[PBEsol] YScIn2N4 (space group Cm): calculated band gap = 1.11 eV
[GW (G0W0 from PBE)] scheelite-type YVO4: calculated band gap = 4.70 eV; vs experiment: YVO4 (I41/amd): band gap = 3.7 eV (host lattice of activated phosphor)
[HSE06] Mo2F5 (space group C2/c) (remark: not the ground state): calculated band gap = 2.68 eV
[HSE06@PBE] 14H-SiC (space group P3m1): calculated band gap = 2.75 eV; vs experiment: SiC (3C): band gap = 2.3 eV (indirect; same value listed for 0 K and room temperature)